With HSE06, we obtain for the H_{i}–Al_{Ti} pair in tetragonal strontium titanium trioxide (I4/mcm) (charge +1, spin 1/2, about C1 symmetry, nucleus: O with 1 H at 1.82 Å, 1 Al at 1.89 Å, 1 Ti at 2.22 Å and 3 Sr at 2.71 to 2.86 Å, 2.37 Å from the atom with the most spin) (remark: some of the distortion may be the host's own) a ¹⁷O A-tensor eigenvalue of smallest magnitude of 20.6 MHz, a ¹⁷O A-tensor eigenvalue of intermediate magnitude of 21.6 MHz, a largest-magnitude principal value of the ¹⁷O hyperfine tensor of -177 MHz and a core-polarization contribution to the ¹⁷O isotropic hyperfine coupling constant of 57.1 MHz.
With HSE06, we obtain for the v_{Al}–Mg_{Al} pair in theta-aluminum(III) oxide (C2/m) (charge -1, spin 3/2, on the Al site with 4 O at a mean 1.77 Å and the Al site with 6 O at a mean 1.93 Å, about Cs symmetry, nucleus: O with 3 Al at 1.92 to 1.94 Å, 1 Mg at 2.13 Å and 1 O at 2.17 Å, 3.4 Å from the atom with the most spin) (remark: the ground state is unsure) a ¹⁷O A-tensor eigenvalue of smallest magnitude of 12.1 MHz, a ¹⁷O A-tensor eigenvalue of intermediate magnitude of 12.3 MHz, a largest-magnitude principal value of the ¹⁷O hyperfine tensor of -61.8 MHz and a core-polarization contribution to the ¹⁷O isotropic hyperfine coupling constant of 20.8 MHz.
Calculations on the In_{Ga}–Ca_{Ga} pair in β-gallium sesquioxide (charge +1, spin 1, on the Ga site with 6 O at a mean 2.00 Å and the Ga site with 6 O at a mean 2.00 Å, about C1 symmetry, nucleus: O with 2 Ga at 1.91 to 2.08 Å and 1 Ca at 2.32 Å, with the most spin) with HSE06 yield a ¹⁷O A-tensor eigenvalue of smallest magnitude of 35.2 MHz, a ¹⁷O A-tensor eigenvalue of intermediate magnitude of 36.6 MHz, a largest-magnitude principal value of the ¹⁷O hyperfine tensor of -154 MHz and a core-polarization contribution to the ¹⁷O isotropic hyperfine coupling constant of 53.8 MHz.
With HSE06, we obtain for In on Hf's site next to Si on Hf's site in monoclinic HfO2 (P21/c) (charge 0, spin 1/2, about C1 symmetry, nucleus: O with 1 O at 2.10 Å and 3 Hf at 2.10 to 2.16 Å, 2.1 Å from the atom with the most spin) (remark: a lower, rearranged state exists) a ¹⁷O A-tensor eigenvalue of smallest magnitude of -1.95 MHz, a ¹⁷O A-tensor eigenvalue of intermediate magnitude of -2.49 MHz, a largest-magnitude principal value of the ¹⁷O hyperfine tensor of -230 MHz and a core-polarization contribution to the ¹⁷O isotropic hyperfine coupling constant of 64.8 MHz.
Calculations on C on Si's site next to Zr on Si's site in α-quartz SiO2 (P3221) (charge -1, spin 1/2, about C1 symmetry, nucleus: O with 1 C at 1.31 Å and 1 Zr at 2.00 Å, 1.31 Å from the atom with the most spin) with HSE06 (remark: a lower, rearranged state exists) yield a ¹⁷O A-tensor eigenvalue of smallest magnitude of -53.8 MHz, a ¹⁷O A-tensor eigenvalue of intermediate magnitude of -54.2 MHz, a largest-magnitude principal value of the ¹⁷O hyperfine tensor of -104 MHz and a core-polarization contribution to the ¹⁷O isotropic hyperfine coupling constant of 10.8 MHz.
Calculations on the Y_{Zr}–Y_{Zr} pair in ordered Hf0.5Zr0.5O2 (Pc) (polar orthorhombic phase, Hf and Zr in alternate (001) planes, charge -1, spin 1/2, about C1 symmetry, nucleus: O with 2 Hf at 2.05 to 2.25 Å and 1 Zr at 2.18 Å, 2.38 Å from the atom with the most spin) with HSE06 (remark: this charge is never the stable one) yield a ¹⁷O A-tensor eigenvalue of smallest magnitude of 3.10 MHz, a ¹⁷O A-tensor eigenvalue of intermediate magnitude of 3.81 MHz, a largest-magnitude principal value of the ¹⁷O hyperfine tensor of -112 MHz and a core-polarization contribution to the ¹⁷O isotropic hyperfine coupling constant of 32.9 MHz.
Calculations on the Sn_{C}–O_{C} pair in carbon (Fd-3m) (charge -1, spin 1/2, about C1 symmetry, nucleus: O with 1 C at 1.30 Å and 1 Sn at 1.84 Å, part of the defect, 1.87 Å from the atom with the most spin) with HSE06 yield a ¹⁷O A-tensor eigenvalue of smallest magnitude of -192 MHz, a ¹⁷O A-tensor eigenvalue of intermediate magnitude of -193 MHz, a largest-magnitude principal value of the ¹⁷O hyperfine tensor of -226 MHz and a core-polarization contribution to the ¹⁷O isotropic hyperfine coupling constant of 4.60 MHz.
With HSE06, we obtain for Al on Si's site next to interstitial H in HfSiO4 (I41/amd) (charge -1, spin 1/2, about C1 symmetry, nucleus: O with 1 Si at 1.64 Å and 2 Hf at 2.10 to 2.32 Å, 1.92 Å from the atom with the most spin) (remark: this charge is never the stable one) a ¹⁷O A-tensor eigenvalue of smallest magnitude of -36.1 MHz, a ¹⁷O A-tensor eigenvalue of intermediate magnitude of -36.8 MHz, a largest-magnitude principal value of the ¹⁷O hyperfine tensor of -98.7 MHz and a core-polarization contribution to the ¹⁷O isotropic hyperfine coupling constant of 16.7 MHz.